Simulation summary

crystal, case, theory, remark, result
"surface-fluorinated β-Ga2O3(010), 11.6 F nm⁻²", "ligand transfer F* + SiCl2(CH3)2 → Cl* + SiFCl(CH3)2, which hands Cl to a top Ga atom (originally bonded to 3 F and 2 O), surface area of 1.37 nm² per cell", r²SCAN+rVV10, "the surface is metastable, as it has a lower form", change in zero-point energy from the adsorbed state to the transition state 0.00 eV; ZPE correction to the transition-state energy (vs. separated reactants) 0.01 eV; zero-point energy change upon adsorption prior to reaction 0 eV
hydroxylated monoclinic HfO2(-111) (2.3 terminal and 2.3 bridging OH per nm²) with OH replaced by Cl at 3.1 per nm², "recoil ejection of HfCl2 from the surface, whole-group outward normal kick of HfCl2 (shared ligands counted), surface bonds 5 Hf-O + 3 Cl-Hf, Hf depth 1.83 Å below the highest atom, 1.31 nm² cell at 0 K", DFT-r2SCAN, -, "mean Hf–O anchoring bond length, pre-kick 2.11 Å; mean Cl–Hf anchoring bond length, pre-kick 2.86 Å; mean Hf–Cl bond distance within the group prior to the kick 2.77 Å; total QTAIM charge of the group prior to recoil 1.21 e; pre-recoil Bader charge QB of the Hf that receives the kick 2.61 e; mean Bader charge on the bonded Hf neighbors before the kick 2.61 e"